Task: estimate the DFT (PBEsol) result for SnSi4CGe4 (No. 1) (remark: doubtful: the gap is so narrow that the bands may be inverted).
Answer: mean electron effective mass 0.25 m_e

Q: What does optB88-vdW give for Ca2HFBrCl (No. 24)?
A: The mean electron effective mass is 0.66 m_e.

Q: What does DFT (PBEsol) give for AlCrGa2O6 (No. 146)?
A: The mean electron effective mass is 0.40 m_e.

Q: What does r2SCAN meta-GGA give for an ultrathin sheet of SnO2 (No. 164) (2L)?
A: The mean electron effective mass is 0.31 m_e.

Task: estimate the rSCAN result for Rb2GeClI3 (No. 71).
Answer: mean electron effective mass 0.13 m_e

Q: What does r2SCAN meta-GGA give for CdPb2STe2 (No. 164)?
A: The mean electron effective mass is 0.20 m_e.

Task: estimate the PBEsol+D3(BJ) result for Ba4SiGe3N8 (P-4).
Answer: mean electron effective mass 0.92 m_e

Q: What does HSE06 hybrid DFT give for Ga2Al3N3As2 (No. 5)?
A: The mean electron effective mass is 0.31 m_e.